Calculated properties

When P-6m2 molybdenum phosphide (0001)/Fm-3m SnF<sub>3</sub>(111), coincidence cell 3 is calculated with r2SCAN+rVV10 with HSE06 band edges (remark: this method failed a lab check: a barrier's change between two metals on one substrate), the barrier height Φ<sub>Bn</sub> is 1.32 eV and the barrier height Φ<sub>Bp</sub> is 2.65 eV.

We ran r2SCAN+rVV10 with HSE06 band edges on P4/nmm TaMoN(001) on Fdd2 TiP2S6(110) (remark: this method failed a lab check: a barrier's change between two metals on one substrate) and found that its barrier height Φ<sub>Bn</sub> is 0.395 eV and its barrier height Φ<sub>Bp</sub> is 1.93 eV.

When Pnma nickel monosilicide (111)/F-43m gallium antimonide (100) is calculated with r2SCAN+rVV10 with HSE06 band edges (remark: this method failed a lab check: a barrier's change between two metals on one substrate), the barrier height Φ<sub>Bn</sub> is 0.523 eV and the barrier height Φ<sub>Bp</sub> is 0.0911 eV.

When vanadium nitride on top of SiGe(001) is calculated with r2SCAN with HSE06 band edges (remark: this method failed a lab check: a barrier's change between two nitrides or other such compounds on Si or Ge), the barrier height Φ<sub>Bn</sub> is 0.874 eV and the barrier height Φ<sub>Bp</sub> is 0.160 eV.

We ran r2SCAN+rVV10 with HSE06 band edges on I4/mmm NbPd<sub>3</sub>(001)/P-4m2 Si<sub>3</sub>Ge(110) [diamond structure (100)] (remark: this method failed a lab check: a barrier's change between two metals on one substrate) and found that its barrier height Φ<sub>Bn</sub> is 0.511 eV and its barrier height Φ<sub>Bp</sub> is 0.314 eV.

When Fm-3m Pt(110) on Cmcm Sr2Ta2O7(010) is calculated with r2SCAN+rVV10 with HSE06 band edges (remark: this method failed a lab check: a barrier's change between two metals on one substrate), the barrier height Φ<sub>Bn</sub> is 0.505 eV and the barrier height Φ<sub>Bp</sub> is 3.85 eV.

We ran r2SCAN with HSE06 band edges on Er<sub>3</sub>Si<sub>5</sub> on top of gallium antimonide (110) (remark: this method failed a lab check: a barrier's change between two contacts on one III–V crystal; this method failed a lab check: a barrier's change between two nitrides or other such compounds on Si or Ge; 4f levels left out) and found that its barrier height Φ<sub>Bn</sub> is 0.0733 eV and its barrier height Φ<sub>Bp</sub> is 0.464 eV.

We ran r2SCAN+rVV10 with HSE06 band edges on P213 CoSi(100) on Cmc21 BaZnF4(010) (remark: this method failed a lab check: a barrier's change between two metals on one substrate) and found that its barrier height Φ<sub>Bn</sub> is 1.60 eV and its barrier height Φ<sub>Bp</sub> is 5.56 eV.

When Fm-3m copper(111)/I-42d silver indium telluride (001), coincidence cell 3 is calculated with r2SCAN+rVV10 with HSE06 band edges (remark: this method failed a lab check: a barrier's change between two metals on one substrate), the barrier height Φ<sub>Bn</sub> is 0.540 eV and the barrier height Φ<sub>Bp</sub> is 0.257 eV.

When lanthanum on top of cadmium sulfide (0001) is calculated with r2SCAN with HSE06 band edges (remark: this method failed a lab check: a barrier's change between two contacts on one III–V crystal; this method failed a lab check: a barrier's change between two nitrides or other such compounds on Si or Ge), the barrier height Φ<sub>Bn</sub> is -0.332 eV and the barrier height Φ<sub>Bp</sub> is 2.50 eV.

We ran r2SCAN+rVV10 with HSE06 band edges on P6<sub>3</sub>/mmc erbium(10-10)/I4/mmm Ba<sub>2</sub>ZrS<sub>4</sub>(001), coincidence cell 2 (remark: this method failed a lab check: a barrier's change between two metals on one substrate; 4f levels left out) and found that its barrier height Φ<sub>Bn</sub> is -1.34 eV and its barrier height Φ<sub>Bp</sub> is 2.70 eV.

When Fm-3m Al(100) on Fm-3m CaS(100) is calculated with r2SCAN+rVV10 with HSE06 band edges (remark: this method failed a lab check: a barrier's change between two metals on one substrate), the barrier height Φ<sub>Bn</sub> is 0.699 eV and the barrier height Φ<sub>Bp</sub> is 2.70 eV.